Computed values

Q: What does LDA give for tin-site aluminum in Sn$_2$Si$_3$C$_2$Ge$_3$ (C2, #5) (1 in every 6 substituted)?
A: The substitutional energy is -0.41 eV.

Q: What does r²SCAN give for indium-site germanium (site 2 of 3) in In$_3$B$_3$P$_5$As (P3m1, #156) (1 in every 9 substituted)?
A: The substitutional energy is 0.51 eV.

Q: What does r2SCAN+D3(BJ)+SOC give for hafnium-site niobium in HfPtSi (Pnma, #62) (1 in every 8 substituted) (remark: doubtful: it includes the strain energy of another functional's geometry)?
A: The substitutional energy is 0.91 eV.

Q: What does GGA-PBEsol give for copper-site indium in Pt$_2$CuAl (P4/mmm, #123) (1 in every 8 substituted)?
A: The substitutional energy is 0.37 eV.

Q: What does GGA-PBEsol give for oxygen-site chlorine (site 1 of 4) in BaNb$_7$O$_9$ (P4/mmm, #123) (1 in every 18 substituted)?
A: The substitutional energy is 3.33 eV.

Q: What does optPBE-vdW give for tin-site indium (site 1 of 2) in Pd$_{12}$AgSn$_3$ (P4/mmm, #123) (1 in every 6 substituted) (remark: doubtful: it includes the strain energy of another functional's geometry)?
A: The substitutional energy is 0.19 eV.

Task: estimate the r2SCAN+rVV10 result for scandium-site yttrium in LaLuSc$_2$O$_6$ (Imm2, #44) (1 in every 6 substituted).
Answer: substitutional energy 0.76 eV

Q: What does WC give for calcium-site lanthanum in Ca$_2$TeF$_2$ (I4/mmm, #139) (1 in every 10 substituted)?
A: The substitutional energy is 1.17 eV.

Task: estimate the GGA-PBEsol result for antimony-site tin (next to 1 Ga and 3 In) in InGa$_2$AsSb$_2$ (P3m1, #156) (1 in every 8 substituted).
Answer: substitutional energy 0.43 eV

Task: estimate the GGA-PBEsol result for indium-site calcium in φ-AgIn$_2$ (I4/mcm, #140) (1 in every 16 substituted).
Answer: substitutional energy -1.11 eV

Q: What does GGA-PBEsol give for sulfur-site phosphorus (next to 2 S) in NaTlS$_3$ (Cm, #8) (1 in every 18 substituted)?
A: The substitutional energy is 0.18 eV.

Task: estimate the r²SCAN result for B substituting for Zn in ZnO2 (Pa-3) (1 in 8).
Answer: substitutional energy 0.41 eV